First-principles data

| compound | system | functional | remark | mean distance from Si to 4 P neighbours (for the defect's Si, 64-site cell, one k-point) [Å] |
|---|---|---|---|---|
| GaP | silicon substituting for gallium neighboring a gallium vacancy (Si$_{\mathrm{Ga}}$–V$_{\mathrm{Ga}}$), charge state 0, Cs symmetry | HSE06 at r2SCAN's lattice | the ground state's spin is unsure | 2.281 |